Calculations on a silver-on-tungsten substitution (Ag_W) in trirutile O₆V₂W (1 out of 4) with PBEsol yield an a of 4.615 Å, a unit-cell edge length c of 8.764 Å, an average of the 6 shortest interatomic distances from the doping site of 2.212 Å and a lattice volume change on a per-atom basis of 1.154 %.
Calculations on BiK₃Nb₂O₉ (space group P-3m1, #164) with r2SCAN yield an a of 5.726 Å and a unit-cell edge length c of 7.018 Å.
Calculations on Al₃Pd₄Y (space group R-3m, #166) with r2SCAN yield an a of 4.281 Å and a unit-cell edge length c of 25.22 Å.
With r2SCAN, we obtain for a platinum-on-palladium substitution (Pt_Pd) (next to 4 Au, 4 In and 3 Pd) in Au₂In₂Pd₃Sn (space group R3m, #160) (dopant: Pt, 8.33%) an a of 4.421 Å and an average of the 11 shortest interatomic distances from the doping site of 2.837 Å.